Compound  Space group  Case  measured  Functional  Remark  Result
AgCuO  Cmcm  (100) biaxial strain, ε = -3%  -  GGA-PBEsol  -  directionally averaged hole effective mass (harmonic mean) 0.959 mₑ; elastic strain energy 8.713 meV/atom; mean in-plane stress (negative in compression) -3.650 GPa
V₂WNb₂C₅  R-3m  (0001) biaxial strain, ε = +2%  -  GGA-PBEsol  -  cell length a 3.111 angstrom; c lattice constant 36.51 angstrom; density ρ 8.652 g/cm^3; average nearest-neighbour interatomic distance 2.156 angstrom; minimum first-shell distance around C 2.119 angstrom; longest center-to-vertex distance in the C coordination polyhedron 2.222 angstrom
red HgI₂  -  -  a = 4.357 Å (red, tetragonal (C13)), density = 6.4 g/cm³ (300 K)  rev-vdW-DF2  -  cell length a 4.432 angstrom; c lattice constant 12.44 angstrom; density ρ 6.178 g/cm^3; average nearest-neighbour interatomic distance 2.845 angstrom
GeSe  -  sheet, +1.5% biaxial strain in its plane  -  LDA  -  minimum optical phonon frequency ω_min at the Γ point (imaginary modes negative) 22.93 cm⁻¹
Ca3NSb  Pm-3m  -  -  GGA-PBE  -  minimum optical phonon frequency ω_min at the Γ point (imaginary modes negative) 105.1 cm⁻¹
W₂CoSi  F-43m  -  -  HSE03  -  largest atomic spin magnetic moment 1.566 μB
WMo₂N₃  P6₃/mmc  -  -  PET-OMat-S (machine-learned potential)  -  minimum optical phonon frequency ω_min at the Γ point (imaginary modes negative) 73.68 cm⁻¹
Ta₂O₅  Pmmn  -  -  GGA-PBEsol  doubtful  average nearest-neighbour interatomic distance 1.930 angstrom
La₂TiVO₆  Fm-3m  -  -  MS2  doubtful: it includes the strain energy of another functional's geometry  E_f -3.27 eV atom⁻¹
Ba₂PbZr₃O₉  P4/mmm  external pressure of 2.5 GPa  -  GGA-PBEsol  -  V/N 14.3 A^3/atom
SnS  P6₃mc  -  SnS (herzenbergite, Pnma): density = 5.197 g/cm³ (calculated from X-ray cell)  GGA-PBEsol  -  density ρ 4.238 g/cm^3; average nearest-neighbour interatomic distance 2.745 angstrom; cell length a 4.842 angstrom; c lattice constant 5.819 angstrom; min. NN distance for Sn 2.745 angstrom
WTe2  -  sheet  -  LDA  -  average two-dimensional elastic modulus E2D 96.48 N/m
Hf₂WMoSi₈  Cmm2  -  -  PET-OMAD-S (machine-learned potential)  -  V/N 14.6 A^3/atom
ordered Si₀.₅Sn₀.₅  P3m1  -  -  LDA  -  G_Hill 37.24 GPa; E_VRH 93.60 GPa; stiffness matrix element C11 118.6 GPa; stiffness matrix element C12 41.24 GPa; stiffness matrix element C13 29.67 GPa; stiffness matrix element C33 139.3 GPa
Li4PH  I41/a  -  -  GGA-PBE  -  calculated direct gap Eg,dir 1.668 eV
Pb2ZrSnO6  Pmm2  -  -  GGA-PBEsol  -  E_f -2.03 eV atom⁻¹
LuTaO₄  P-4m2  -  -  WC  -  calculated direct gap Eg,dir 2.661 eV
La₂Pd₄Ga₃Al₃  P6/mmm  -  -  PET-OMat-S (machine-learned potential)  -  E_f -0.81 eV atom⁻¹
galena (PbS)  -  [001] axis strained uniaxially by -1.5%  -  GGA-PBE  -  elastic strain energy 2.570 meV/atom; uniaxial stress (tension positive) -2.055 GPa
W4SSe7  P3m1  +1.6% biaxial strain in the (0001) plane  -  rev-vdW-DF2  -  V/N 20.8 A^3/atom
Pd2TeSeS2  P21  -  -  rVV10  -  density of states within about 0.4 eV of the Fermi energy 0.175 states/eV per atom
B₄N₃Sb  Imm2  -  -  PBE+D3(BJ)  -  E_f 0.12 eV atom⁻¹
InGa₄PSb₄  R3m  (10-10) biaxial strain, ε = +1%  -  PET-OMat-S (machine-learned potential)  -  elastic strain energy 1.576 meV/atom; mean in-plane stress (negative in compression) 0.865 GPa
MnSnSe3  R3  +2% uniaxial strain along [0001], other dimensions held  -  MACE-MPA-0 (machine-learned potential)  -  elastic strain energy 1.576 meV/atom; uniaxial stress (tension positive) 1.008 GPa
Rh₂P  Fm-3m  -  -  LDA  -  E_f -0.78 eV atom⁻¹
CoNi2Al3  P4/mmm  +2% biaxial strain in the (001) plane, other dimensions held  -  r²SCAN  -  net magnetic moment μ 0.11 Bohr magnetons per atom
LuS  P63/mmc  -  -  GGA-PBE  -  density ρ 8.623 g/cm^3; average nearest-neighbour interatomic distance 2.723 angstrom; cell length a 3.666 angstrom; c lattice constant 6.849 angstrom; min. NN distance for Lu 2.723 angstrom
HfZrTi2O8  C222  +1.5% biaxial strain in the (001) plane, other dimensions held  -  GGA-PBEsol  -  elastic strain energy 6.432 meV/atom; mean in-plane stress (negative in compression) 5.647 GPa
BaSrMgTeO₆  F-43m  -  -  SevenNet-0 (machine-learned potential)  -  V/N 13.5 A^3/atom
TaS₂  -  2D sheet, in-plane εxx = εyy = +2%  -  GGA-PBE  -  minimum optical phonon frequency ω_min at the Γ point (imaginary modes negative) 207.1 cm⁻¹
ordered Mg₀.₇₅Zn₀.₂₅O  Pm-3m  (001) biaxial strain, ε = +2%  -  LDA  doubtful; without LO-TO splitting  highest optical phonon frequency at Γ 549 cm⁻¹
CdMnSSe  R3m  -  -  AM05  -  net magnetic moment μ 0.00 Bohr magnetons per atom